With r²SCAN+rVV10, we obtain for the NaF (100) [Fm-3m]/PbS (100) [Fm-3m] interface, fit 2 a work of separation of 0.305 J/m^2, a closest atomic contact across the interface of 2.89 Å and an interface dipole barrier of -0.444 eV.

With r²SCAN+rVV10, we obtain for Pm-3m NdCd(110) on F-43m ZnS(110) (remark: this method failed a lab check: work of separation) a work of separation of 1.75 J/m^2.

Calculations on the Ba5Sb4 (100) [Cmce]/KCl (100) [Fm-3m] interface, fit 2 with r²SCAN+rVV10 yield a work of separation of 0.297 J/m^2, a closest atomic contact across the interface of 3.08 Å and an interface dipole barrier of 2.11 eV.

With r²SCAN+rVV10, we obtain for the Sr2SnS4 (010) [Ama2]/BaTiO3 (110) [P4mm] interface a work of separation of 1.05 J/m^2, a closest atomic contact across the interface of 2.45 Å and an interface dipole barrier of 0.00973 eV.

With r²SCAN+rVV10, we obtain for the Pt (100) [Fm-3m]/ZnS (100) [F-43m] interface, fit 2 (remark: this method failed a lab check: work of separation) a work of separation of 2.58 J/m^2.

Calculations on Fd-3m Si(110) on R-3m RbHoO2(10-14), fit 3 with r²SCAN+rVV10 yield a work of separation of 1.32 J/m^2, a closest atomic contact across the interface of 1.70 Å and an interface dipole barrier of 3.07 eV.

Calculations on a film of CoAl (110) on Si-terminated Ti3SiC2 (0001) (312 MAX type) with r²SCAN+rVV10 yield a work of separation of 3.91 J/m^2, a work of adhesion (capped at twice the metal surface energy) of 3.91 J/m^2, a contact angle θ of 62.4 ° and an interlayer distance at the interface of 1.80 Å.

With r²SCAN+rVV10, we obtain for the K2PtS2 (011) [Immm]/TiS2 (0001) [P-3m1] interface a work of separation of 0.574 J/m^2, a closest atomic contact across the interface of 3.04 Å and an interface dipole barrier of -2.97 eV.

Calculations on the W (110) [Im-3m]/La2Zr2O7 (110) [Fd-3m] interface with r²SCAN+rVV10 (remark: this method failed a lab check: work of separation) yield a work of separation of 1.12 J/m^2.

Calculations on P-6m2 WN(0001) on Fm-3m Cu(111), fit 3 with r²SCAN+rVV10 yield a work of separation of 4.77 J/m^2, a closest atomic contact across the interface of 2.48 Å and a work function difference (WN minus Cu) of 0.307 eV.

Calculations on the RuAl (100) [Pm-3m]/Nb (100) [Im-3m] interface with r²SCAN+rVV10 yield a work of separation of 6.06 J/m^2, a closest atomic contact across the interface of 2.38 Å and a work function difference (RuAl minus Nb) of 0.833 eV.

Calculations on the LiI (100) [Fm-3m]/SrCuAs (10-10) [P63/mmc] interface with r²SCAN+rVV10 yield a work of separation of 0.531 J/m^2, a closest atomic contact across the interface of 2.65 Å and an interface dipole barrier of -0.651 eV.

With r²SCAN+rVV10, we obtain for I4/mmm In(101) on P3m1 CuScS2(11-20), fit 2 (remark: this method failed a lab check: work of separation) a work of separation of 0.728 J/m^2.

Calculations on the TaTe4 (100) [P4/mcc]/TmN (100) [Fm-3m] interface with r²SCAN+rVV10 (remark: this method failed a lab check: work of separation) yield a work of separation of 0.598 J/m^2.

Calculations on the ZnS (110) [F-43m]/TiS3 (10-1) [P21/m] interface with r²SCAN+rVV10 yield a work of separation of 0.319 J/m^2, a closest atomic contact across the interface of 2.51 Å and an interface dipole barrier of 0.123 eV.

With r²SCAN+rVV10, we obtain for Fe(110) on GeO2(110) (rutile structure) (remark: this method failed a lab check: a work of adhesion's change between two substrates) a work of separation of 1.96 J/m^2, a work of adhesion (capped at twice the metal surface energy) of 1.96 J/m^2 and a contact angle θ of 108 °.

With r²SCAN+rVV10, we obtain for the InNbO4 (110) [P2/c]/RbHoSe2 (10-14) [R-3m] interface a work of separation of 0.700 J/m^2, a closest atomic contact across the interface of 2.22 Å and an interface dipole barrier of 0.672 eV.

Calculations on Cmcm ZrGe2(010) on P-3m1 ZrS2(0001) with r²SCAN+rVV10 (remark: this method failed a lab check: work of separation) yield a work of separation of 1.42 J/m^2.

Calculations on the ZrTe3 (001) [P21/m]/Zn2SnO4 (001) [Imma] [spinel (100)] interface with r²SCAN+rVV10 (remark: this method failed a lab check: work of separation) yield a work of separation of 0.464 J/m^2.

With r²SCAN+rVV10, we obtain for a film of Pb (111) on V2C (110) (ζ-Fe2N type) a work of separation of 2.20 J/m^2, a work of adhesion (capped at twice the metal surface energy) of 0.931 J/m^2, a contact angle θ of 0 ° and an interlayer distance at the interface of 1.89 Å.

With r²SCAN+rVV10, we obtain for the SrF2 (110) [Fm-3m]/BiOBr (001) [P4/nmm] interface a work of separation of 0.260 J/m^2, a closest atomic contact across the interface of 3.22 Å and an interface dipole barrier of 0.0158 eV.

With r²SCAN+rVV10, we obtain for the Ir (111) [Fm-3m]/Mg3Sb2 (0001) [P-3m1] interface (remark: this method failed a lab check: work of separation) a work of separation of 2.07 J/m^2.

Calculations on the AgBr (100) [Fm-3m]/BaZnF4 (010) [Cmc21] interface, fit 2 with r²SCAN+rVV10 yield a work of separation of 0.345 J/m^2, a closest atomic contact across the interface of 2.52 Å and an interface dipole barrier of 0.329 eV.

Calculations on the NaF (100) [Fm-3m]/CuGaS2 (101) [I-42d] interface with r²SCAN+rVV10 yield a work of separation of 0.234 J/m^2, a closest atomic contact across the interface of 2.16 Å and an interface dipole barrier of -0.919 eV.